Simulation summary

Within r2SCAN, Gd3RuO7 (Cmc21) (remark: not an altermagnet) is found to have a spin polarisation of the current along its most favourable direction of 0.00 %, a maximum altermagnetic spin splitting of 0.00 eV and an average altermagnetic (AM) splitting of opposite-spin bands of 0.000 eV.
FeF4 (P21/c) was studied in r²SCAN+U, where its spin polarisation of the current along its most favourable direction equals 0.00 %, its maximum altermagnetic spin splitting equals 0.00 eV, its average altermagnetic (AM) splitting of opposite-spin bands equals 0.000 eV and its altermagnetic (AM) stabilisation energy ΔE = min(E_non-AM) − min(E_AM) equals -0.6 meV per magnetic atom.
Fe2SiO4 (Fddd) was studied in r2SCAN (remark: not an altermagnet), where its spin polarisation of the current along its most favourable direction equals 0.00 %, its maximum altermagnetic spin splitting equals 0.00 eV and its average altermagnetic (AM) splitting of opposite-spin bands equals 0.000 eV.
Within r2SCAN, Cu3(PO4)2 (P21/c) is found to have a spin polarisation of the current along its most favourable direction of 0.00 %, a maximum altermagnetic spin splitting of 0.00 eV, an average altermagnetic (AM) splitting of opposite-spin bands of 0.000 eV and an altermagnetic (AM) stabilisation energy ΔE = min(E_non-AM) − min(E_AM) of -2.1 meV per magnetic atom.
Co2Ni (Fd-3m) was studied in r2SCAN (remark: not an altermagnet), where its spin polarisation of the current along its most favourable direction equals 0.00 %, its maximum altermagnetic spin splitting equals 0.00 eV and its average altermagnetic (AM) splitting of opposite-spin bands equals 0.000 eV.
Within r²SCAN+U, TiVO4 (titanium vanadium oxide) (C2221) (remark: not an altermagnet) is found to have a spin polarisation of the current along its most favourable direction of 0.00 %, a maximum altermagnetic spin splitting of 0.00 eV and an average altermagnetic (AM) splitting of opposite-spin bands of 0.000 eV.
Within r²SCAN+U, Ni2PtO4 (nickel platinum oxide) (Imma) (remark: not an altermagnet) is found to have a spin polarisation of the current along its most favourable direction of 0.00 %, a maximum altermagnetic spin splitting of 0.00 eV and an average altermagnetic (AM) splitting of opposite-spin bands of 0.000 eV.
Within r²SCAN+U, YCuO3 (yttrium copper oxide) (Pnma) (remark: not an altermagnet) is found to have a spin polarisation of the current along its most favourable direction of 0.00 %, a maximum altermagnetic spin splitting of 0.00 eV and an average altermagnetic (AM) splitting of opposite-spin bands of 0.000 eV.
AlV2O4 (aluminum vanadium oxide) (Cm) was studied in r²SCAN+U (remark: not an altermagnet), where its spin polarisation of the current along its most favourable direction equals 0.00 %, its maximum altermagnetic spin splitting equals 0.00 eV and its average altermagnetic (AM) splitting of opposite-spin bands equals 0.000 eV.
Within r2SCAN, Bi2MnFeO6 (bismuth manganese iron oxide) (P1) (remark: not an altermagnet) is found to have a spin polarisation of the current along its most favourable direction of 0.00 %, a maximum altermagnetic spin splitting of 0.00 eV and an average altermagnetic (AM) splitting of opposite-spin bands of 0.000 eV.
HoFeC2 (holmium iron carbide) (Cc) was studied in r2SCAN, where its spin polarisation of the current along its most favourable direction equals 15 %, its maximum altermagnetic spin splitting equals 0.84 eV, its average altermagnetic (AM) splitting of opposite-spin bands equals 0.181 eV and its altermagnetic (AM) stabilisation energy ΔE = min(E_non-AM) − min(E_AM) equals 4.6 meV per magnetic atom.
δ-FeSe was studied in r2SCAN, where its spin polarisation of the current along its most favourable direction equals 0.00 %, its maximum altermagnetic spin splitting equals 0.00 eV, its average altermagnetic (AM) splitting of opposite-spin bands equals 0.000 eV and its altermagnetic (AM) stabilisation energy ΔE = min(E_non-AM) − min(E_AM) equals -140.2 meV per magnetic atom.
SrCoAs2O7 (P21/c) was studied in r²SCAN+U (remark: not an altermagnet, but too close in energy to one to be ranked), where its spin polarisation of the current along its most favourable direction equals 0.00 %, its maximum altermagnetic spin splitting equals 0.00 eV and its average altermagnetic (AM) splitting of opposite-spin bands equals 0.000 eV.
Within r2SCAN, the Mn-Pd-Ga compound MnPdGa (P63/mmc) (remark: not an altermagnet) is found to have a spin polarisation of the current along its most favourable direction of 0.00 %, a maximum altermagnetic spin splitting of 0.00 eV and an average altermagnetic (AM) splitting of opposite-spin bands of 0.000 eV.
RbCuCoF6 (P1) was studied in r²SCAN+U (remark: not an altermagnet), where its spin polarisation of the current along its most favourable direction equals 0.00 %, its maximum altermagnetic spin splitting equals 0.00 eV and its average altermagnetic (AM) splitting of opposite-spin bands equals 0.000 eV.
GaV2O4 (gallium vanadium oxide) (Cm) was studied in r²SCAN+U (remark: not an altermagnet), where its spin polarisation of the current along its most favourable direction equals 0.00 %, its maximum altermagnetic spin splitting equals 0.00 eV and its average altermagnetic (AM) splitting of opposite-spin bands equals 0.000 eV.
Within r2SCAN, Gd5Ru2O12 (gadolinium ruthenium oxide) (C2/m) (remark: not an altermagnet) is found to have a spin polarisation of the current along its most favourable direction of 0.00 %, a maximum altermagnetic spin splitting of 0.00 eV and an average altermagnetic (AM) splitting of opposite-spin bands of 0.000 eV.
CaTm3Mn4C4 (P-4m2) was studied in r2SCAN, where its spin polarisation of the current along its most favourable direction equals 50 %, its maximum altermagnetic spin splitting equals 1.81 eV, its average altermagnetic (AM) splitting of opposite-spin bands equals 0.691 eV and its altermagnetic (AM) stabilisation energy ΔE = min(E_non-AM) − min(E_AM) equals 39.7 meV per magnetic atom.
Within r²SCAN+U, Ti3O4 (P42/mnm) (remark: not an altermagnet) is found to have a spin polarisation of the current along its most favourable direction of 0.00 %, a maximum altermagnetic spin splitting of 0.00 eV and an average altermagnetic (AM) splitting of opposite-spin bands of 0.000 eV.
Within r2SCAN, CaFe2O4-type BaGd2O4 (remark: not an altermagnet) is found to have a spin polarisation of the current along its most favourable direction of 0.00 %, a maximum altermagnetic spin splitting of 0.00 eV and an average altermagnetic (AM) splitting of opposite-spin bands of 0.000 eV.
Cu3O4 (P21/c) was studied in r2SCAN, where its spin polarisation of the current along its most favourable direction equals 0.00 %, its maximum altermagnetic spin splitting equals 0.00 eV, its average altermagnetic (AM) splitting of opposite-spin bands equals 0.000 eV and its altermagnetic (AM) stabilisation energy ΔE = min(E_non-AM) − min(E_AM) equals -8.2 meV per magnetic atom.
Cr2Nb3WO12 (chromium niobium tungsten oxide) (I41md) was studied in r²SCAN+U, where its spin polarisation of the current along its most favourable direction equals 0.00 %, its maximum altermagnetic spin splitting equals 0.00 eV, its average altermagnetic (AM) splitting of opposite-spin bands equals 0.000 eV and its altermagnetic (AM) stabilisation energy ΔE = min(E_non-AM) − min(E_AM) equals -3.9 meV per magnetic atom.
Within r2SCAN, the Sc-Fe-Ga compound ScFe4Ga8 (I4/mmm) (remark: not an altermagnet) is found to have a spin polarisation of the current along its most favourable direction of 0.00 %, a maximum altermagnetic spin splitting of 0.00 eV and an average altermagnetic (AM) splitting of opposite-spin bands of 0.000 eV.
rutile MoO2 (P42/mnm) was studied in r²SCAN+U (remark: not an altermagnet), where its spin polarisation of the current along its most favourable direction equals 0.00 %, its maximum altermagnetic spin splitting equals 0.00 eV and its average altermagnetic (AM) splitting of opposite-spin bands equals 0.000 eV.